First-principles data

We ran r2SCAN+rVV10 with HSE06 band edges on monolayer ZrSeS stacked on monolayer tungsten disulfide and found that its conduction band offset (ZrSeS relative to WS2) is -1.026 eV.

We ran r2SCAN+rVV10 on calcium fluoride (110) on top of InGaP2(112) [zincblende (110)] and found that its interface separation energy is 0.85 J/m², its shortest nearest-neighbour distance across the interface is 1.99 Å and its interface dipole Δ is -2.15 eV.

We ran r2SCAN with HSE06 band edges on Cd3Os on an amorphous silica substrate (remark: a learned potential made the glass; doubtful) and found that its EF − Ev at the interface is 5.471 eV.

We ran HSE06 with spin–orbit coupling on a Si1−xGex (x = 0.59375)/Si1−xGex (x = 0.46875) heterostructure, pseudomorphic on Si0.5625Ge0.4375(001) and found that its conduction band offset (Si0.53125Ge0.46875 relative to Si0.40625Ge0.59375) is -0.074 eV, its valence band offset (Si0.40625Ge0.59375 relative to Si0.53125Ge0.46875) is 0.131 eV, its calculated energy gap of Si0.40625Ge0.59375 is 0.924 eV and its calculated energy gap of Si0.53125Ge0.46875 is 0.981 eV.

We ran a dielectric-dependent hybrid with spin–orbit coupling on a β-(AlxGa1−x)2O3 (x = 0.125)/β-AlInxGa1−xO3 (x = 0.5) heterostructure, pseudomorphic on β-Al0.25Ga1.75O3(010) and found that its conduction band offset (β-AlIn0.5Ga0.5O3 relative to β-Al0.25Ga1.75O3) is -0.236 eV, its calculated energy gap of β-Al0.25Ga1.75O3 is 5.310 eV and its calculated energy gap of β-AlIn0.5Ga0.5O3 is 5.156 eV.

When Se_Si at the TiSi(010)/Si(110) interface (1.59×10¹⁴ per cm²) is calculated with DFT (r2SCAN) (remark: the contact is strongly strained; an idealized interface; this method failed its lab check), the substitutional impurity energy in the bulk of the silicon, referenced to the principal interfacial site is 2.30 eV, the energy on the substitutional site in the fifth atomic layer of Si relative to the main interface site is 2.25 eV, the E(Si site, 3rd atomic layer of Si) − E(main interface site) is 1.74 eV, the E(Si site, 1st atomic layer of Si) − E(main interface site) is 0.00 eV and the substitutional impurity energy on the silicon site in the bulk region of TiSi, referenced to the principal interface site is 1.64 eV.

We ran DFT (r2SCAN) on NiTa on an amorphous zirconia substrate (remark: a learned potential made the glass) and found that its Φm,vac (separated metal slab) is 4.165 eV and its work of adhesion Wad for rigid separation is 3.294 J/m².

When a nickel germanide contact on β-Ga2O3(001) is calculated with r2SCAN with HSE06 band edges (remark: this method failed its lab check), the Ec − EF at the interface is 0.50 eV and the EF − Ev at the interface is 3.68 eV.

We ran HSE06 with spin–orbit coupling on an InxGa1−xSb (x = 0.125)/In0.4375Ga0.5625As0.25Sb0.75 heterostructure, pseudomorphic on InAs(001) and found that its conduction band offset (In0.4375Ga0.5625As0.25Sb0.75 relative to In0.125Ga0.875Sb) is -0.280 eV, its valence band offset (In0.125Ga0.875Sb relative to In0.4375Ga0.5625As0.25Sb0.75) is 0.074 eV, its calculated energy gap of In0.125Ga0.875Sb is 0.468 eV and its calculated energy gap of In0.4375Ga0.5625As0.25Sb0.75 is 0.262 eV.

When a β-Al0.25In0.25Ga1.5O3/β-(AlxGa1−x)2O3 (x = 0.25) heterostructure, pseudomorphic on β-Ga2O3(010) is calculated with a dielectric-dependent hybrid with spin–orbit coupling (remark: this method failed a lab check: barrier for holes), the valence band offset (β-Al0.25In0.25Ga1.5O3 relative to β-Al0.5Ga1.5O3) is -0.045 eV.

We ran r2SCAN+rVV10 on a film of molybdenum(110) on lanthanum scandate (001) (orthorhombic perovskite structure) and found that its interlayer distance at the interface is 1.57 Å.

When hafnium diselenide monolayer on a chromium(110) electrode is calculated with r2SCAN+rVV10 with HSE06 band edges (remark: the sheet didn't stay whole; this method failed a lab check: a barrier's change between two contacts, against spectra), the Ec − EF at the interface is 0.516 eV and the EF − Ev at the interface is 0.62 eV.

When a film of nickel monoaluminide (110) on strontium orthotitanate (001) (K2NiF4 structure) is calculated with r2SCAN+rVV10 (remark: this method failed a lab check: a work of adhesion's change between two substrates), the work of interfacial separation per unit area is 1.16 J/m², the work of adhesion (limited to the metal's work of cohesion) is 1.16 J/m² and the θc is 115 °.

When a calcium hafnate/BaxSr1−xTiO3 (x = 0.5) heterostructure, pseudomorphic on SrTiO3(001) is calculated with a dielectric-dependent hybrid with spin–orbit coupling (remark: this method failed a lab check: barrier for electrons), the conduction band offset (Ba0.5Sr0.5TiO3 relative to CaHfO3) is -2.752 eV.

When silver gallium telluride (101)/Si3Ge(112) [diamond structure (110)] is calculated with r2SCAN+rVV10 with HSE06 band edges, the valence band offset (AgGaTe2 relative to Si3Ge) is -0.32 eV and the conduction band offset (AgGaTe2 relative to Si3Ge) is -0.09 eV.

We ran r2SCAN+rVV10 on MoSeS on WSeTe and found that its binding energy Eb is 18.04 meV/Å^2, its van der Waals gap is 3.661 Å and its interface dipole Δ is 0.172 eV.